Computed values

| compound | space group | case | method | remark | result |
|---|---|---|---|---|---|
| trigonal WSSe | P3m1, no. 156 | chlorine on the selenium site (site 1 of 4), 1 in 12 | PBE+D3(BJ) | - | unit-cell edge length a 3.204 Å; length of lattice vector c 24.94 Å; mean dopant–neighbour distance over the 3 closest atoms 2.511 Å; change in cell volume per atom -0.615 % |
| orthorhombic ReMoS2Te2 | Imm2, no. 44 | niobium on the molybdenum site, 1 in 4 | r²SCAN | - | unit-cell edge length a 7.008 Å; cell parameter along the b axis 7.413 Å; length of lattice vector c 10.36 Å; mean dopant–neighbour distance over the 3 closest atoms 2.380 Å; change in cell volume per atom 1.138 % |
| ZrSiC2 | P3m1 | Nb substituting for Zr (site 1 of 3), 16.7% Nb | GGA-PBE | - | unit-cell edge length a 3.304 Å; length of lattice vector c 16.80 Å; mean dopant–neighbour distance over the 4 closest atoms 2.077 Å; change in cell volume per atom -1.418 % |
| GeBiSbTe4 | R3m | - | rev-vdW-DF2 | - | unit-cell edge length a 4.317 Å; length of lattice vector c 82.90 Å; volumetric mass density 6.804 g/cc; average nearest-neighbor distance 3.016 Å; mean spacing of neighbouring layers 13.82 Å |
| hexagonal Ta3ZrHf2N6 | P-62m, no. 189 | - | GGA-PBE | - | unit-cell edge length a 5.288 Å; length of lattice vector c 5.577 Å; volumetric mass density 13.22 g/cc; average nearest-neighbor distance 2.225 Å; minimum atomic pair distance r_min 2.205 Å |
| rhombohedral HgCdSSe | R3m, no. 160 | - | GGA-PBEsol | - | unit-cell edge length a 4.237 Å; length of lattice vector c 20.72 Å; volumetric mass density 6.557 g/cc; average nearest-neighbor distance 2.561 Å; minimum atomic pair distance r_min 2.527 Å |
| hexagonal Mo3WTe8 | P-6m2, no. 187 | antimony on the tellurium site (site 2 of 4), 4.17% Sb | rev-vdW-DF2 | - | unit-cell edge length a 3.540 Å; length of lattice vector c 27.83 Å; mean dopant–neighbour distance over the 3 closest atoms 2.744 Å; change in cell volume per atom -0.870 % |
| TiTaAl2 | Cmmm | - | GGA-PBEsol | - | unit-cell edge length a 5.595 Å; cell parameter along the b axis 8.172 Å; length of lattice vector c 2.806 Å |
| orthorhombic YRbOS | Pmm2, no. 25 | tellurium on the sulfur site, 1 in 8 | GGA-PBEsol | - | unit-cell edge length a 3.739 Å; cell parameter along the b axis 4.410 Å; length of lattice vector c 6.854 Å; mean dopant–neighbour distance over the 2 closest atoms 2.914 Å; change in cell volume per atom 2.203 % |
| hexagonal Ag3Au | P63/mmc, no. 194 | - | GGA-PBEsol | - | unit-cell edge length a 5.728 Å; length of lattice vector c 4.714 Å; volumetric mass density 12.91 g/cc; average nearest-neighbor distance 2.863 Å; minimum atomic pair distance r_min 2.863 Å |
| trigonal Mo2W2TaC5 | P3m1, no. 156 | - | r²SCAN | - | unit-cell edge length a 2.934 Å; length of lattice vector c 14.20 Å |
| hexagonal NbCrS4 | P-6m2, no. 187 | - | rVV10 | doubtful | unit-cell edge length a 3.241 Å; length of lattice vector c 12.14 Å |
| trigonal ScInCu2O4 | P-3m1, no. 164 | - | r²SCAN | - | unit-cell edge length a 3.260 Å; length of lattice vector c 11.46 Å; volumetric mass density 5.524 g/cc; average nearest-neighbor distance 1.904 Å; minimum atomic pair distance r_min 1.816 Å |
| monoclinic VTi2HfO8 | Pm, no. 6 | - | r²SCAN | - | unit-cell edge length a 4.616 Å; cell parameter along the b axis 3.043 Å; length of lattice vector c 9.239 Å |
| rhombohedral AlSc4N5 | R-3m, no. 166 | - | GGA-PBEsol | - | unit-cell edge length a 3.113 Å; length of lattice vector c 37.95 Å |
| trigonal Ga4In2N3As3 | P3m1, no. 156 | - | GGA-PBE | - | unit-cell edge length a 3.745 Å; length of lattice vector c 18.74 Å |
| rock-salt titanium mononitride | Fm-3m, no. 225 | lead on the titanium site, 1 in 16 | GGA-PBE | - | unit-cell edge length a 4.316 Å; mean dopant–neighbour distance over the 6 closest atoms 2.296 Å; change in cell volume per atom 4.787 % |
| cubic zinc telluride | - | aluminum on the zinc site, 12.5% Al | GGA-PBE | - | unit-cell edge length a 6.236 Å; mean dopant–neighbour distance over the 4 closest atoms 2.729 Å; change in cell volume per atom 2.792 % |
| Ba2ZrTiO6 | Fm-3m | F substituting for O, 1 in 24 | r²SCAN | - | unit-cell edge length a 8.207 Å; mean dopant–neighbour distance over the 2 closest atoms 2.174 Å; change in cell volume per atom 0.597 % |
| tetragonal BaS (barium sulphide) | I4/mmm, no. 139 | antimony on the sulfur site, under +1% of biaxial strain in the (001) plane, 25% Sb | GGA-PBEsol | - | unit-cell edge length a 4.544 Å; length of lattice vector c 6.573 Å; mean dopant–neighbour distance over the 6 closest atoms 3.303 Å; change in cell volume per atom 3.851 % |
| trigonal Al2W3Ti3C4 | P-3m1, no. 164 | tantalum on the titanium site (3-fold site), 1 in 12 | GGA-PBE | - | unit-cell edge length a 3.026 Å; length of lattice vector c 18.79 Å; mean dopant–neighbour distance over the 3 closest atoms 2.130 Å; change in cell volume per atom 0.228 % |
| trigonal Cr2AgK3O8 | P-3m1, no. 164 | - | GGA-PBE | - | unit-cell edge length a 5.942 Å; length of lattice vector c 7.665 Å; volumetric mass density 3.239 g/cc; average nearest-neighbor distance 1.944 Å; mean Cr–neighbor distance (4 nearest neighbors) 1.663 Å |
| tetragonal PbSrGe2O6 | P4/mmm, no. 123 | - | GGA-PBEsol | - | unit-cell edge length a 5.413 Å; length of lattice vector c 3.833 Å; volumetric mass density 7.927 g/cc; average nearest-neighbor distance 2.071 Å; mean Ge–neighbor distance (6 nearest neighbors) 1.915 Å |
| AuZnGa | P31m | - | r²SCAN | - | unit-cell edge length a 7.246 Å; length of lattice vector c 3.299 Å |